Simulation summary

| formula | space group | case | theory | result |
|---|---|---|---|---|
| MoSi2-type Cr2Al | - | Lu substituting for Cr (Lu_Cr), 1 of 18 replaced | rVV10 | near-Fermi-level density of states (DOS, window half-width ≈ 0.4 eV) 0.848 states/eV per atom |
| HfTiZr4Ga4 | P4/m | - | BLYP | near-Fermi-level density of states (DOS, window half-width ≈ 0.4 eV) 1.117 states/eV per atom; maximum site-projected spin moment 0.000 μ_B |
| Zr8C3N2 | C2/m | - | GGA-PBEsol | near-Fermi-level density of states (DOS, window half-width ≈ 0.4 eV) 0.403 states/eV per atom |
| Ba9In4 | I4/m | - | r2SCAN+SOC | near-Fermi-level density of states (DOS, window half-width ≈ 0.4 eV) 1.096 states/eV per atom |
| SrPdZnGa2 | I-4m2 | neutral Zn-on-Pd antisite defect (Zn_Pd), 25 atoms/cell | vdW-DF2 | near-Fermi-level density of states (DOS, window half-width ≈ 0.4 eV) 0.469 states/eV per atom |
| ScPt3Al2 | P63/mmc | neutral Sc-on-Al antisite, 48-atom cell | GGA-PBEsol | near-Fermi-level density of states (DOS, window half-width ≈ 0.4 eV) 0.295 states/eV per atom |
| Ti2GeN | P6_3/mmc | - | r2SCAN+SOC | near-Fermi-level density of states (DOS, window half-width ≈ 0.4 eV) 0.525 states/eV per atom |
| TiNbCSn | P-3m1 | neutral Nb-on-Ti antisite, 32-atom cell | r2SCAN+SOC | near-Fermi-level density of states (DOS, window half-width ≈ 0.4 eV) 0.506 states/eV per atom |
| vanadium aluminum carbide MAX phase | P6_3/mmc | S substituting for C (S_C), 1 of 8 replaced | r²SCAN | near-Fermi-level density of states (DOS, window half-width ≈ 0.4 eV) 0.580 states/eV per atom |
| Y2IrPt3Al4 | P-4m2 | neutral Y vacancy (V_Y), 40 atoms/cell | GGA-PBEsol | near-Fermi-level density of states (DOS, window half-width ≈ 0.4 eV) 0.536 states/eV per atom |
| TiNbCo4Al2 | P-4m2 | - | HSE | near-Fermi-level density of states (DOS, window half-width ≈ 0.4 eV) 0.580 states/eV per atom |
| ScZrTi2P2 | I4mm | Cl substituting for P (Cl_P) (next to 4 Sc, 4 Ti and 1 Zr), 1 of 10 replaced | GGA-PBEsol | near-Fermi-level density of states (DOS, window half-width ≈ 0.4 eV) 0.655 states/eV per atom |
| TiIrRhGa | I-4m2 | - | r2SCAN+SOC | near-Fermi-level density of states (DOS, window half-width ≈ 0.4 eV) 0.281 states/eV per atom |
| PdAu2Ag5 | Pbam | - | HSE | near-Fermi-level density of states (DOS, window half-width ≈ 0.4 eV) 0.240 states/eV per atom |
| Ga3Al2N3As2 | R3m | - | v2-sregTM | near-Fermi-level density of states (DOS, window half-width ≈ 0.4 eV) 0.120 states/eV per atom |
| HfFe4Al | F-43m | Zr substituting for Hf (Zr_Hf), 1 of 4 replaced | GGA-PBEsol | near-Fermi-level density of states (DOS, window half-width ≈ 0.4 eV) 0.799 states/eV per atom; electron spin polarization in an energy window around E_F -0.39 %; M_tot per cell 23.13 μ_B; maximum site-projected spin moment 1.620 μ_B |
| MgAu8Al2 | P-1 | - | HSE12s | near-Fermi-level density of states (DOS, window half-width ≈ 0.4 eV) 0.202 states/eV per atom |
| Pd6AuAg | P4/mmm | neutral Ag-on-Au antisite, 32-atom cell | r2SCAN+SOC | near-Fermi-level density of states (DOS, window half-width ≈ 0.4 eV) 1.053 states/eV per atom |
| Hf2CoCu3Al2 | P3m1 | Cd substituting for Cu (Cd_Cu) (next to 3 Al, 3 Co, 1 Cu and 4 Hf), 1 of 12 replaced | rev-vdW-DF2 | near-Fermi-level density of states (DOS, window half-width ≈ 0.4 eV) 0.507 states/eV per atom |
| V2CoNi2Si4 | P3m1 | - | DFT-LDA | near-Fermi-level density of states (DOS, window half-width ≈ 0.4 eV) 0.697 states/eV per atom; electron spin polarization in an energy window around E_F 14.22 %; maximum site-projected spin moment 0.642 μ_B |
| La2Au4GaSi3 | P-4m2 | Pb substituting for Si (4-fold site), 1 in 12 | r2SCAN+rVV10 | near-Fermi-level density of states (DOS, window half-width ≈ 0.4 eV) 0.337 states/eV per atom |
| BaAu2GaGe | Cmme | - | HSE | near-Fermi-level density of states (DOS, window half-width ≈ 0.4 eV) 0.412 states/eV per atom |
| rubidium hexachlorotechnetate(IV) | Fm-3m | neutral Tc vacancy (V_Tc), 36 atoms/cell | r²SCAN | near-Fermi-level density of states (DOS, window half-width ≈ 0.4 eV) 0.782 states/eV per atom |
| Pt2MgGa2 | Cm | - | HSE | near-Fermi-level density of states (DOS, window half-width ≈ 0.4 eV) 0.289 states/eV per atom; mixing energy relative to Pt2Mg3 and Pt2Ga3 in the P-3m1 structure -50.69 meV/atom |
| Y6Pd4MgGa | I4/mmm | - | HSE | near-Fermi-level density of states (DOS, window half-width ≈ 0.4 eV) 0.514 states/eV per atom; highest Γ-point phonon frequency of the simulation cell 250.7 cm^-1; mixing energy relative to Y3Pd2Mg and Y3Pd2Ga in the P4/mmm structure -1.689 meV/atom |
| Sc4Sb3Se | Cmmm | - | MS0 | near-Fermi-level density of states (DOS, window half-width ≈ 0.4 eV) 0.308 states/eV per atom |
| Ba6NiCu | P-31c | Au substituting for Ni (Au_Ni), 1 of 4 replaced | TM | near-Fermi-level density of states (DOS, window half-width ≈ 0.4 eV) 1.062 states/eV per atom |
| CoV2S4 | C2/m | - | GGA-PBEsol | near-Fermi-level density of states (DOS, window half-width ≈ 0.4 eV) 0.634 states/eV per atom; Hill shear modulus 90.29 GPa; VRH Young's modulus 220.6 GPa; Poisson's ratio ν_H in the Hill approximation 0.222; isotropic aggregate V_P 7.092 km s⁻¹; transverse wave speed c_T in a polycrystalline solid 4.242 km s⁻¹ |
| HgCu2SbS4 | Fmm2 | - | GGA-PBEsol | near-Fermi-level density of states (DOS, window half-width ≈ 0.4 eV) 0.321 states/eV per atom |
| Ti4N | Cmmm | neutral Ti vacancy (14-fold site), 30-atom cell | TM | near-Fermi-level density of states (DOS, window half-width ≈ 0.4 eV) 0.925 states/eV per atom |
| In3Al2N4As | Cm | - | OFR2 | near-Fermi-level density of states (DOS, window half-width ≈ 0.4 eV) 0.066 states/eV per atom |
| SrPd3P | C2/m | neutral P self-interstitial (P_i), 30 atoms/cell | GGA-PBEsol | near-Fermi-level density of states (DOS, window half-width ≈ 0.4 eV) 0.354 states/eV per atom |